| compound | system | method | remark | oxygen-17 quadrupolar coupling C_Q [MHz] |
|---|---|---|---|---|
| low-density a-InGaZnO₄ model with ρ = 5.53 g·cm⁻³ | O atom (bonded to 1 In, 1 Ga and 1 Zn at 1.83 to 2.13 Å), undefected host, quenched structure no. 5 | r²SCAN with semicore states | such values missed their lab check; a learned potential made the glass | 5.13 |